According to WC, a substitutional Cd impurity at the In site (Cd_{In}) in Heusler InAu2Lu (1 out of 8) has a DOS near E_F (about ±0.4 eV) of 0.388 states/eV per atom.

At the r²SCAN level, a (11-20) slab of Ge2SiC [R3m, rhombohedral] (8.8-Å-thick slab) (remark: doubtful: it includes the strain energy of another functional's geometry) shows a specific surface energy of 0.91 J m⁻².

According to PBEsol, a (001) slab of NbTa2Ge6 [C222, orthorhombic] (13.5-Å-thick slab) has a work function φ of 4.41 eV.

At the PBE level, a substitutional Ir impurity at the Ta site (Ir_{Ta}) in lutetium orthotantalate [P2/c, monoclinic] (1 out of 4) shows a substitutional energy of 8.84 eV.

According to PBEsol, a neutral Sn vacancy in stannite Cu2CdSnSe4 [I-42m] (32-atom cell) has a calculated energy separation between the highest filled and lowest empty states of 0.000 eV.

At the PBE level, ordered Mg0.5Cd0.25Zn0.25O [P3m1, trigonal] (remark: without LO-TO splitting) shows a highest-frequency Γ mode without LO–TO splitting of 606 1/cm.

At the GW (G0W0 from PBE) level, ordered Ba0.5Sr0.5TiO3 [Pmm2, orthorhombic] shows a calculated bandgap of 3.50 eV. Experiment gives Ba0.5Sr0.5TiO3 (alloy, Pm-3m) an optical gap of 3.05 eV (film, spin-coated at 5500 rpm on Si(100), annealed 850 C, reflectance Tauc plot).

At the r²SCAN level, the (10-10) surface of wurtzite GaAs [P63mc] (7.0 Å film) shows a specific surface energy of 0.60 J m⁻². When GaAs (zinc-blende, F-43m) is measured, the surface energy is 0.86 J/m² ((110) face).

At the revPBE level, a (110) slab of titanium orthosilicate [I4_1md, tetragonal] (6.6-Å-thick slab) (remark: doubtful: it includes the strain energy of another functional's geometry) shows a specific surface energy of 0.54 J m⁻².

According to PBEsol, a (11-20) slab of SnPdAg2 [P3m1, trigonal] (9.2-Å-thick slab) has a specific surface energy of 0.77 J m⁻².

At the PBEsol level, a substitutional P impurity at the Si site (P_{Si}) (next to 2 Ge and 2 Si) in ordered Ge0.25Si0.75 [Cmcm, orthorhombic] (doped with 4.17% phosphorus) shows an a of 7.758 Å, a b of 10.93 Å, a lattice parameter c of 3.895 Å, a doped-site bond distance d_avg, averaged over the 4 nearest neighbours of 2.374 Å and a relative change in volume per atom of -0.595 %.

According to PBEsol, the neutral Sn vacancy (V_{Sn}) (next to 6 Se) in ordered SnS0.5Se0.5 [R-3m, rhombohedral] (32-atom simulation cell) has an average displacement of first-nearest-neighbor atoms away from the defect site of 0.039 Å and a max. displacement of host atoms of 0.100 Å.